TaIr4Al5 (#123); OFR2; volume: 14 Å³/atom